formula; system; theory; remark; surface excess stress parallel to the cell edge of length 5.21 Å (positive values indicate tension) [N/m]; τ⊥ (surface stress normal to the 5.21 Å cell edge, tension positive) [N/m]; absolute value of the shear surface stress τxy with x parallel to the 5.21 Å lattice vector [N/m]
free-standing (100) slab of monoclinic (P21/c) Hf0.5Zr0.5O2 with 5 cation layers; plane-by-plane Hf/Zr ordering, uncovered surfaces; r2SCAN+rVV10; not checked against measurements; 1.85; 1.57; 2.62